low-density a-InGaZnO₄ model with ρ = 5.53 g·cm⁻³, O atom (bonded to 1 In, 1 Ga and 1 Zn at 1.81 to 2.07 Å), pristine, quenched model 2 by DFT (r2SCAN) (remark: such values missed their lab check; a learned potential made the glass) -> ¹⁷O QCC (C_Q) 4.89 MHz, asymmetry ηQ of the quadrupole coupling tensor 0.68